First-principles data

* CdHgRu4P2 (space group Amm2), 1 + 1 superlattice: r2SCAN formation energy from the elements -0.3 eV/atom
* ZnPbBi2 (space group P4/mmm, tetragonal): r2SCAN (remark: doubtful: it includes the strain energy of another functional's geometry) formation energy from the elements 0.2 eV/atom